Calculated properties

[PBEsol (partly with r2SCAN force constants) + T-matrix and Boltzmann transport] ZnInGaO4 (indium gallium zinc oxide) [R3m, #160], Cr incorporated on the Zn sublattice, ordered structure, charge state +2, 2 unpaired electrons, free-carrier scattering neglected, defect concentration 1 × 10²⁰ cm⁻³ (remark: the same calculation in r2SCAN missed its lab check on dopants that give free carriers; the defect's scattering is probably a little low; leaves out scattering by the defect's spin or reorientation; the real, disordered material conducts heat much less well): lattice thermal conductivity along the c axis at room temperature = 14.8 W m⁻¹ K⁻¹
[PBEsol (partly with r2SCAN force constants) + T-matrix and Boltzmann transport] 3C-silicon carbide, P at an interstitial site, q = +1, defect density 1×10²⁰ cm⁻³, without phonon-carrier scattering (remark: the same calculation in r2SCAN missed its lab check on dopants that give free carriers; the defect's scattering is probably a little low; may not be converged in the phonon mesh; from a small supercell, whose images affect the defect strongly): lattice thermal conductivity at room temperature with defect scattering from force-constant changes only (defect mass neglected) = 186 W m⁻¹ K⁻¹
[HSE06 (partly with r2SCAN force constants) + T-matrix and Boltzmann transport] monoclinic gallium oxide, Mo incorporated on the Ga sublattice, tetrahedral Ga site, charge +1, 2 unpaired electrons, no free-carrier scattering, 1e20 defects/cm³, axes b < c < a (remark: the same calculation in r2SCAN missed its lab check on dopants that give free carriers; the defect's scattering is probably a little low; leaves out scattering by the defect's spin or reorientation): κph (∥ a, 300 K) = 8.84 W m⁻¹ K⁻¹, lattice contribution to the thermal conductivity along [010] at room temperature = 14.1 W m⁻¹ K⁻¹, lattice thermal conductivity perpendicular to the ab plane at room temperature = 12.4 W m⁻¹ K⁻¹
[HSE06 (partly with r2SCAN force constants) + T-matrix and Boltzmann transport] wurtzite gallium nitride, Ce incorporated on the Ga sublattice, direction-averaged, defect charge +1, carrier-phonon scattering not included (remark: the same calculation in r2SCAN missed its lab check on dopants that give free carriers; the defect's scattering is probably a little low): lattice heat conductivity for 1 × 10¹⁷ defects per cubic centimetre at room temperature = 237 W m⁻¹ K⁻¹, κph (T = 300 K, n_def = 1 × 10¹⁸ cm⁻³) = 226 W m⁻¹ K⁻¹, lattice thermal conductivity at room temperature for a defect concentration of 1 × 10¹⁹ cm⁻³ = 182 W m⁻¹ K⁻¹, κ_latt(300 K) at a defect concentration of 1×10²⁰ cm⁻³ = 92.6 W m⁻¹ K⁻¹, phonon heat conductivity for 1 × 10²¹ defects per cubic centimeter at room temperature = 28.4 W m⁻¹ K⁻¹
[PBEsol (partly with r2SCAN force constants) + T-matrix and Boltzmann transport] alpha-Al2O3 [R-3c], C on O's site, neutral, 2 unpaired electrons, 1e20 defects/cm³, averaged over directions (remark: the same calculation in r2SCAN missed its lab check; leaves out scattering by the defect's spin or reorientation): lattice thermal conductivity at room temperature with a boundary scattering length of 20 nm = 11.9 W m⁻¹ K⁻¹, lattice thermal conductivity at room temperature with a boundary scattering length of 100 nm = 19.7 W m⁻¹ K⁻¹, lattice thermal conductivity at room temperature with a boundary scattering length of 1000 nm = 29.0 W m⁻¹ K⁻¹
[r2SCAN + T-matrix and Boltzmann transport] zinc-blende aluminum phosphide [F-43m, #216], Ta incorporated on the Al sublattice, q = +2, defect density 1×10²⁰ cm⁻³, without phonon-carrier scattering (remark: this method missed its lab check on dopants that give free carriers; the defect's scattering is probably a little low): phonon thermal conductivity at room temperature with defect-induced force-constant changes but no mass difference = 63.6 W m⁻¹ K⁻¹
[HSE06 (partly with r2SCAN force constants) + T-matrix and Boltzmann transport] bixbyite indium oxide, As incorporated on the O sublattice, defect charge +3, off-center As resembling an interstitial next to a vacancy, scattering by free carriers excluded, 1e20 defects per cm³ (remark: the same calculation in r2SCAN missed its lab check on dopants that give free carriers): κ_lat at room temperature with the defects modeled as pure mass disorder = 12.5 W m⁻¹ K⁻¹
[r2SCAN + T-matrix and Boltzmann transport] wurtzite aluminum nitride [P63mc, #186], Ni incorporated on the Al sublattice, 1×10²⁰ defects per cm³ in the -2 charge state, 1 unpaired spin each, without phonon-carrier scattering, isotropic average (remark: this method missed its lab check on dopants that give free carriers; the defect's scattering is probably a little low; leaves out scattering by the defect's spin or reorientation): lattice thermal conductivity at room temperature with a boundary scattering length of 20 nm = 26.9 W m⁻¹ K⁻¹, lattice thermal conductivity at room temperature with a boundary scattering length of 100 nm = 52.6 W m⁻¹ K⁻¹, lattice thermal conductivity at room temperature with a boundary scattering length of 1000 nm = 80.9 W m⁻¹ K⁻¹
[PBEsol (partly with r2SCAN force constants) + T-matrix and Boltzmann transport] BN (boron nitride) [F-43m, #216], Cr at an interstitial site, charge state 0, 1×10²⁰ defects per cm³ (remark: the same calculation in r2SCAN missed its lab check; may not be converged in the phonon mesh; from a small supercell, whose images affect the defect strongly; rough, as a distortion around the defect is nearly unstable): lattice thermal conductivity at room temperature with a boundary scattering length of 20 nm = 47.2 W m⁻¹ K⁻¹, lattice thermal conductivity at room temperature with a boundary scattering length of 100 nm = 90.9 W m⁻¹ K⁻¹, lattice thermal conductivity at room temperature with a boundary scattering length of 1000 nm = 126 W m⁻¹ K⁻¹
[HSE06 (partly with r2SCAN force constants) + T-matrix and Boltzmann transport] zinc-blende GaAs [F-43m], interstitial Ti, charge +1, 3 unpaired electrons, no free-carrier scattering (remark: the same calculation in r2SCAN missed its lab check on dopants that give free carriers; the defect's scattering is probably a little low; leaves out scattering by the defect's spin or reorientation): lattice heat conductivity for 1 × 10¹⁷ defects per cubic centimetre at room temperature = 46.2 W m⁻¹ K⁻¹, κph (T = 300 K, n_def = 1 × 10¹⁸ cm⁻³) = 45.9 W m⁻¹ K⁻¹, lattice thermal conductivity at room temperature for a defect concentration of 1 × 10¹⁹ cm⁻³ = 43.3 W m⁻¹ K⁻¹, κ_latt(300 K) at a defect concentration of 1×10²⁰ cm⁻³ = 30.9 W m⁻¹ K⁻¹, phonon heat conductivity for 1 × 10²¹ defects per cubic centimeter at room temperature = 14.3 W m⁻¹ K⁻¹
[r2SCAN + T-matrix and Boltzmann transport] monoclinic HfO2 [P21/c], Er on Hf's site, charge -1, no free-carrier scattering, 1e20 defects/cm³, averaged over directions (remark: this method missed its lab check on dopants that give free carriers; the defect's scattering is probably a little low; the host's anharmonic force constants fit less well than usual): phonon thermal conductivity at room temperature with defect-induced force-constant changes but no mass difference = 12.6 W m⁻¹ K⁻¹
[HSE06 (partly with r2SCAN force constants) + T-matrix and Boltzmann transport] sphalerite zinc telluride, As incorporated on the Te sublattice, -1 charge state, excluding phonon scattering by free carriers (remark: the same calculation in r2SCAN missed its lab check on dopants that give free carriers; the defect's scattering is probably a little low): lattice heat conductivity for 1 × 10¹⁷ defects per cubic centimetre at room temperature = 17.9 W m⁻¹ K⁻¹, κph (T = 300 K, n_def = 1 × 10¹⁸ cm⁻³) = 17.9 W m⁻¹ K⁻¹, lattice thermal conductivity at room temperature for a defect concentration of 1 × 10¹⁹ cm⁻³ = 17.7 W m⁻¹ K⁻¹, κ_latt(300 K) at a defect concentration of 1×10²⁰ cm⁻³ = 16.1 W m⁻¹ K⁻¹, phonon heat conductivity for 1 × 10²¹ defects per cubic centimeter at room temperature = 10.1 W m⁻¹ K⁻¹
[HSE06 (partly with r2SCAN force constants) + T-matrix and Boltzmann transport] monoclinic ZrO2 [P21/c], H on O's site, threefold O site, charge -1, no free-carrier scattering, 1e20 defects/cm³, averaged over directions (remark: the same calculation in r2SCAN missed its lab check on dopants that give free carriers; the defect's scattering is probably a little low; the change in the bonds probably reaches beyond the atoms calculated; the host's anharmonic force constants fit less well than usual): lattice thermal conductivity at room temperature with a boundary scattering length of 20 nm = 4.58 W m⁻¹ K⁻¹, lattice thermal conductivity at room temperature with a boundary scattering length of 100 nm = 6.48 W m⁻¹ K⁻¹, lattice thermal conductivity at room temperature with a boundary scattering length of 1000 nm = 8.40 W m⁻¹ K⁻¹
[PBEsol (partly with r2SCAN force constants) + T-matrix and Boltzmann transport] cubic zinc selenide, P incorporated on the Zn sublattice, q = +1, defect density 1×10²⁰ cm⁻³, without phonon-carrier scattering (remark: the same calculation in r2SCAN missed its lab check on dopants that give free carriers; the defect's scattering is probably a little low; from a small supercell, whose images affect the defect strongly): phonon thermal conductivity at room temperature with defect-induced force-constant changes but no mass difference = 8.83 W m⁻¹ K⁻¹
[HSE06 (partly with r2SCAN force constants) + T-matrix and Boltzmann transport] cassiterite (tin dioxide), Ga incorporated on the Sn sublattice, direction-averaged, q = +1, n_def = 1e20 cm⁻³, carrier-phonon scattering not included (remark: the same calculation in r2SCAN missed its lab check on dopants that give free carriers; the defect's scattering is probably a little low): lattice thermal conductivity at room temperature with a boundary scattering length of 20 nm = 9.89 W m⁻¹ K⁻¹, lattice thermal conductivity at room temperature with a boundary scattering length of 100 nm = 16.6 W m⁻¹ K⁻¹, lattice thermal conductivity at room temperature with a boundary scattering length of 1000 nm = 24.6 W m⁻¹ K⁻¹
[r2SCAN + T-matrix and Boltzmann transport] zincite (zinc oxide), Mn incorporated on the Zn sublattice, neutral charge state, spin moment 5 μB, orientationally averaged (remark: this method missed its lab check; leaves out scattering by the defect's spin or reorientation): lattice heat conductivity for 1 × 10¹⁷ defects per cubic centimetre at room temperature = 48.1 W m⁻¹ K⁻¹, κph (T = 300 K, n_def = 1 × 10¹⁸ cm⁻³) = 48.1 W m⁻¹ K⁻¹, lattice thermal conductivity at room temperature for a defect concentration of 1 × 10¹⁹ cm⁻³ = 47.8 W m⁻¹ K⁻¹, κ_latt(300 K) at a defect concentration of 1×10²⁰ cm⁻³ = 45.7 W m⁻¹ K⁻¹, phonon heat conductivity for 1 × 10²¹ defects per cubic centimeter at room temperature = 34.4 W m⁻¹ K⁻¹